[DFT-r2SCAN] interstitial B at the Σ9 (221)[1-10] symmetric tilt grain boundary in CsCl-type NiAl, coverage of 1 B per 0.25 nm² of grain boundary, strained in tension perpendicular to the boundary at 0 K without Poisson contraction, 56-site bicrystal supercell with a smallest lateral dimension of 4.0 Å and boundaries separated by 14 Å (remark: a lower structure of the boundary may exist; a rearranged structure's, as it gave way in part first, so it may depend much on the loading steps): mean transverse (lateral) stress at maximum normal stress, positive in tension = 11.2 GPa, shear stress acting on the interface plane at the normal-stress maximum = 0.0 GPa
[DFT-r2SCAN] substitutional tin at the Σ7 (321)[-111] symmetric tilt grain boundary of fcc Au, coverage of 1 Sn per 0.32 nm² of grain boundary, strained in tension perpendicular to the boundary at 0 K without Poisson contraction, 44-site bicrystal supercell with a smallest lateral dimension of 5.1 Å and boundaries separated by 12 Å: mean transverse (lateral) stress at maximum normal stress, positive in tension = 7.5 GPa, shear stress acting on the interface plane at the normal-stress maximum = 0.2 GPa